[AM05] VTiSc₂O₆ [#146], neutral vanadium monovacancy, 40-atom host supercell (remark: not the ground state): net spin moment of the cell = 7 μB, largest spin moment on one atom = 1.878 μB
[DFT-HSE06] 1T-ZrTe₂ [#164], Re on the Zr site, 1 out of 9 (remark: doubtful): net spin moment of the cell = 2.596 μB
[MS1] Cs2MgPb [Cmcm], neutral Pb vacancy, 32-atom cell (remark: doubtful: the moment doesn't fit the electron count, so bands are partly filled on this k-mesh): net spin moment of the cell = 1.75 μB, largest spin moment on one atom = 0.042 μB
[r2SCAN+D3(BJ)] AlGaMgSe₂Te₂ [#1], Br on the Se site (site 1 of 2), 1 out of 10: net spin moment of the cell = 1 μB, largest spin moment on one atom = 0.253 μB
[r2SCAN+D3(BJ)] SbSeI [#62], Te on the I site, doped with 8.33% tellurium: net spin moment of the cell = 0.999 μB, largest spin moment on one atom = 0.389 μB
[r2SCAN+rVV10] AlKS₂ [#5], neutral K self-interstitial, 32-atom host supercell (remark: doubtful: the moment doesn't fit the electron count, so bands are partly filled on this k-mesh): net spin moment of the cell = 0.750 μB, largest spin moment on one atom = 0.030 μB
[optPBE-vdW] TlSnCl3 [R3c], In substituting for Sn, 1 in 6 (remark: doubtful: the moment doesn't fit the electron count, so bands are partly filled on this k-mesh): net spin moment of the cell = 0.555 μB, largest spin moment on one atom = 0.187 μB
[DFT-HSE06] KLaSiS4 [P21], Sr substituting for K, 1 in 4 (remark: doubtful): net spin moment of the cell = 0.500 μB, largest spin moment on one atom = 0.093 μB
[DFT-PBEsol] half-Heusler TiPtGe [F-43m], Ta substituting for Ge, 1 in 8 (remark: doubtful: the moment doesn't fit the electron count, so bands are partly filled on this k-mesh): net spin moment of the cell = 0.863 μB, largest spin moment on one atom = 0.182 μB
[DFT-r2SCAN] thortveitite-type In2Ge2O7 [C2/m], Ag substituting for Ge, 1 in 6: net spin moment of the cell = 1 μB, largest spin moment on one atom = 0.478 μB
[TASK] Al₃Ga₂BN₆ [#146], Hg on the Ga site (site 2 of 2), 1 out of 8: net spin moment of the cell = 1 μB, largest spin moment on one atom = 0.156 μB
[r2SCAN+rVV10] tetragonal scheelite VBiO₄ [#88], Ni on the Bi site, 1 out of 4 (remark: doubtful: the moment doesn't fit the electron count, so bands are partly filled on this k-mesh): net spin moment of the cell = 2.582 μB, largest spin moment on one atom = 1.690 μB